First-principles data

We ran r²SCAN + harmonic transition-state theory on interstitial carbon (C_{i}) diffusion in TaN (P-62m) (in its stable configuration C displaces N and occupies its site, along [001], where diffusion is fastest) (remark: not checked against measurements; the lowest interstitial has a host atom off its site, which may take a high barrier to reach; in the undisturbed crystal it would dissolve less, bind to vacancies much more strongly and perhaps move faster; one saddle of the network is mostly a move of host atoms, with an assumed prefactor; a lower path may have been missed; most of the impurity would be trapped at vacancies, so a measured diffusivity would be lower; reaching this path from the most stable site may cost more) and found that its log10 of the diffusion coefficient in m²/s at 100 °C is -72.2, its log10 of the diffusion coefficient in m²/s at 400 °C is -43.3, its log10 of the diffusion coefficient in m²/s at 800 °C is -29.8, its effective activation energy of diffusivity, −kB d(ln D)/d(1/T), at 400 °C is 4.81 eV and its log10 D0 (D0 in m²/s, T = 400 °C) is -7.3.

When C migration by the interstitial mechanism in WN (Pm-3m) (on the way C takes a site of N and pushes that atom out) is calculated with r²SCAN+rVV10 + harmonic transition-state theory on rescaled r²SCAN geometries and vibrations (remark: not checked against measurements; a lower path may have been missed; reaching this path from the most stable site may cost more), the log10 of the diffusion coefficient in m²/s at 100 °C is -83.0, the log10 of the diffusion coefficient in m²/s at 400 °C is -48.3, the log10 of the diffusion coefficient in m²/s at 800 °C is -32.1, the effective activation energy of diffusivity, −kB d(ln D)/d(1/T), at 400 °C is 5.77 eV and the log10 D0 (D0 in m²/s, T = 400 °C) is -5.0.

When P migration by the interstitial mechanism in TiAlN2 (I41/amd) (at rest P takes a site of N and pushes that atom out, in the fastest direction, within the (001) plane) is calculated with r²SCAN + harmonic transition-state theory (remark: not checked against measurements; the small cell strains the interstitial, raising its energy; the small cell strains the saddle, raising its energy; one saddle of the network is mostly a move of host atoms, with an assumed prefactor; most of the impurity would be trapped at vacancies, so a measured diffusivity would be lower), the log10 of the diffusion coefficient in m²/s at 100 °C is -34.9, the log10 of the diffusion coefficient in m²/s at 400 °C is -22.2, the log10 of the diffusion coefficient in m²/s at 800 °C is -16.5, the effective activation energy of diffusivity, −kB d(ln D)/d(1/T), at 400 °C is 2.09 eV and the log10 D0 (D0 in m²/s, T = 400 °C) is -6.6.

We ran PBEsol + harmonic transition-state theory on rescaled r²SCAN geometries and vibrations on an additional C atom in a-MoN (without quantum tunnelling, averaged across cells) (remark: not checked against measurements; a most stable site has a host atom moved to another place, and a lower one may have been missed; the glass itself settled at a saddle, which makes this unsure; leaves out a cell with no converged saddle; for H in metallic glasses such barriers are mostly above the measured ones; a learned potential made the glass; may be off by several orders of magnitude) and found that its log₁₀ D (D in m²/s) at 25 °C is -57.7, its log₁₀ D (D in m²/s) at 100 °C is -47.5 and its log₁₀ D (D in m²/s) at 400 °C is -29.2.

When interstitial boron (B_{i}) diffusion in IrO2 (P42/mnm) (slowest axis, ∥ (001) plane) is calculated with RPBE + harmonic transition-state theory on rescaled r²SCAN geometries and vibrations (remark: not checked against measurements; most of the impurity would be trapped at vacancies, so a measured diffusivity would be lower), the log10 of the diffusion coefficient in m²/s at 100 °C is -41.1, the log10 of the diffusion coefficient in m²/s at 400 °C is -25.5, the log10 of the diffusion coefficient in m²/s at 800 °C is -18.2, the effective activation energy of diffusivity, −kB d(ln D)/d(1/T), at 400 °C is 2.60 eV and the log10 D0 (D0 in m²/s, T = 400 °C) is -6.0.

When interstitial carbon (C_{i}) diffusion in Re (P63/mmc) (along the fastest diffusion direction, in the (001) plane) is calculated with r²SCAN + harmonic transition-state theory (remark: this method missed its lab check on diffusivities), the log10 of the diffusion coefficient in m²/s at 100 °C is -38.9, the log10 of the diffusion coefficient in m²/s at 400 °C is -24.1, the log10 of the diffusion coefficient in m²/s at 800 °C is -17.3, the effective activation energy of diffusivity, −kB d(ln D)/d(1/T), at 400 °C is 2.46 eV and the log10 D0 (D0 in m²/s, T = 400 °C) is -5.7.

When C migration by the interstitial mechanism in CoTi (Pm-3m) is calculated with PBEsol + harmonic transition-state theory on rescaled r²SCAN geometries and vibrations (remark: not checked against measurements; run without spin, though r2SCAN and PBEsol would make the crystal ferromagnetic; the whole cell distorts at a saddle, so it may depend much on the cell's size; reaching this path from the most stable site may cost more), the log10 of the diffusion coefficient in m²/s at 100 °C is -28.3, the log10 of the diffusion coefficient in m²/s at 400 °C is -18.1, the log10 of the diffusion coefficient in m²/s at 800 °C is -13.3, the effective activation energy of diffusivity, −kB d(ln D)/d(1/T), at 400 °C is 1.70 eV and the log10 D0 (D0 in m²/s, T = 400 °C) is -5.3.

When interstitial sulfur (S_{i}) diffusion in TiC (Fm-3m) (resting state: S_C + kicked-out C) is calculated with PBEsol + harmonic transition-state theory on rescaled r²SCAN geometries and vibrations (remark: not checked against measurements; the lowest interstitial has a host atom off its site, which may take a high barrier to reach; in the undisturbed crystal it would dissolve less, bind to vacancies much more strongly and perhaps move faster; a lower path may have been missed; most of the impurity would be trapped at vacancies, so a measured diffusivity would be lower; reaching this path from the most stable site may cost more), the log10 of the diffusion coefficient in m²/s at 100 °C is -84.8, the log10 of the diffusion coefficient in m²/s at 400 °C is -50.3, the log10 of the diffusion coefficient in m²/s at 800 °C is -34.3, the effective activation energy of diffusivity, −kB d(ln D)/d(1/T), at 400 °C is 5.74 eV and the log10 D0 (D0 in m²/s, T = 400 °C) is -7.3.

We ran PBEsol + harmonic transition-state theory on rescaled r²SCAN geometries and vibrations on interstitial hydrogen (H_{i}) diffusion in NbB2 (P6/mmm) (over-barrier hopping only, along the fastest axis, (001) in-plane) (remark: not checked against measurements; the real crystal is probably full of vacancies, unlike this ideal one; most of the impurity would be trapped at vacancies, so a measured diffusivity would be lower) and found that its log10 of the diffusion coefficient in m²/s at 100 °C is -12.3, its log10 of the diffusion coefficient in m²/s at 400 °C is -9.8, its log10 of the diffusion coefficient in m²/s at 800 °C is -8.6, its effective activation energy of diffusivity, −kB d(ln D)/d(1/T), at 400 °C is 0.42 eV and its log10 D0 (D0 in m²/s, T = 400 °C) is -6.6.

We ran PBEsol + harmonic transition-state theory on rescaled r²SCAN geometries and vibrations on interstitial bromine (Br_{i}) diffusion in Ti2N (P42/mnm) (slowest axis, ∥ (001) plane) (remark: not checked against measurements; the small cell strains the saddle, raising its energy; one saddle of the network is mostly a move of host atoms, with an assumed prefactor; rough, as the barrier is comparable to kT) and found that its log10 of the diffusion coefficient in m²/s at 100 °C is -40.1, its log10 of the diffusion coefficient in m²/s at 400 °C is -25.1, its log10 of the diffusion coefficient in m²/s at 800 °C is -18.2, its effective activation energy of diffusivity, −kB d(ln D)/d(1/T), at 400 °C is 2.48 eV and its log10 D0 (D0 in m²/s, T = 400 °C) is -6.5.

When an additional Cl atom in a-W36Si14N50 (without quantum tunnelling, averaged across cells) is calculated with r²SCAN + harmonic transition-state theory (remark: not checked against measurements; a cell of the glass isn't fully settled; the settled glass's own saddles weren't calculated, which makes the barrier unsure; mostly host atoms move at a saddle, so the prefactor is poor; leaves out a cell with no converged saddle; for H in metallic glasses such barriers are mostly above the measured ones; a learned potential made the glass; may be off by several orders of magnitude), the log₁₀ D (D in m²/s) at 25 °C is -82.7, the log₁₀ D (D in m²/s) at 100 °C is -67.5 and the log₁₀ D (D in m²/s) at 400 °C is -40.6.

When interstitial bromine (Br_{i}) diffusion in Cu (Fm-3m) (via a kick-out step in which Br replaces a lattice Cu atom) is calculated with r²SCAN+rVV10 + harmonic transition-state theory on rescaled r²SCAN geometries and vibrations (remark: not checked against measurements; the small cell strains the interstitial, raising its energy; the small cell strains the saddle, raising its energy; one saddle of the network is mostly a move of host atoms, with an assumed prefactor; one hop wasn't confirmed by a DFT saddle, so a barrier may be higher; most of the impurity would be trapped at vacancies, so a measured diffusivity would be lower), the log10 of the diffusion coefficient in m²/s at 100 °C is -11.7, the log10 of the diffusion coefficient in m²/s at 400 °C is -9.9, the log10 of the diffusion coefficient in m²/s at 800 °C is -9.1, the effective activation energy of diffusivity, −kB d(ln D)/d(1/T), at 400 °C is 0.29 eV and the log10 D0 (D0 in m²/s, T = 400 °C) is -7.7.